binary-encounter-Bethe (BEB) theory on G0W0 levels//ωB97X-D3(BJ) gives gaseous ZnCl2(OMe2) (name: dichloro(dimethyl ether)zinc) (remark: not checked against measurements) a total electron-impact ionization cross section Q_ion(100 eV) of 16.4 Å², a total electron-impact ionization cross section Q_ion(200 eV) of 13.6 Å², a total electron-impact ionization cross section Q_ion(500 eV) of 8.48 Å² and a total electron-impact ionization cross section Q_ion(1000 eV) of 5.31 Å².